compound	symmetry	system	method	remark	result
diamond(111), with one H on each top C atom, after replacing 4.6 H per nm² by F	-	removal of one surface atom as CF(g), 0.88 nm² cell	r2SCAN+rVV10	not checked against measurements; an upper bound	minimum removal energy over the sites sampled, any ligands coming from the surface 9.90 eV
β-Ga2O3	#12	Nb(Ga) center, octahedrally coordinated Ga site, +1 charge state, 1 unpaired electron, free-carrier scattering excluded, defect density 1×10²⁰ /cm³, average over crystal directions	HSE06 (partly with r2SCAN force constants) + T-matrix and Boltzmann transport	the same calculation in r2SCAN missed its lab check on dopants that give free carriers; the defect's scattering is probably a little low; leaves out scattering by the defect's spin or reorientation	κ_L at 200 K 24.3 W/m·K; κ_L at 400 K 11.0 W/m·K; κ_L at 600 K 7.28 W/m·K
orthorhombic (Pca2_1) ZrO2(111) ferroelectric capacitor with Ru(0001) electrodes at zero bias	-	6 cation planes thick, hcp Ru strained to fit the film, abrupt single-domain model, polarization counted from cubic fluorite, polarized from bottom to top, with one O vacancy just under cation plane 2 from the bottom (by its place in the cubic fluorite), on a site that is threefold in the bulk, one per 46 Å², neutral cell, planes counted from the interface that the polarization points away from	r2SCAN+rVV10	not checked against measurements; the defect may be spread over several sites	DOS(E_F) of cation plane 1 0.14 per eV per cation; DOS(E_F) of cation plane 2 0.0064 per eV per cation; DOS(E_F) of cation plane 3 0.00025 per eV per cation; DOS(E_F) of cation plane 4 0.00035 per eV per cation; DOS(E_F) of cation plane 5 0.0062 per eV per cation; DOS(E_F) of cation plane 6 0.13 per eV per cation
Q³ α-cristobalite SiO2(101) surface (4.9 SiOH nm⁻²)	-	band of the Si-O stretch of OH bonded to Si (the higher in wavenumber of 2 such; one mode per cell) at the reacting site after the step O-Ru(EtCp)* + N2H4 → O-Ru(NHNH2)* + EtCpH (earlier: Ru(EtCp)(dmpd) binds at O-H and loses dmpd as Hdmpd; dmpd = 2,4-dimethylpentadienyl), cell area 1.6 nm²	DFT (PBEsol)	not checked against measurements; the product may have lower forms	integrated IR absorption intensity per cell, polarised along the surface normal 4.5 km/mol